amorphous InGaZnO4, Ga atom (bonded to 5 O; 3.27 Å from the defect) at an O vacancy holding two H (charge 0; as two H on metals; the missing O was bonded to 3 In and 1 Zn; nearest metals In at 2.1 Å, In at 2.3 Å, Zn at 2.3 Å, In at 2.4 Å and Zn at 2.9 Å) / r2SCAN (remark: such values missed their lab check; a learned potential made the glass; includes a lasting rearrangement of the glass) / NQCC C_Q for Ga-71 -21.2 MHz / quadrupole asymmetry parameter η 0.46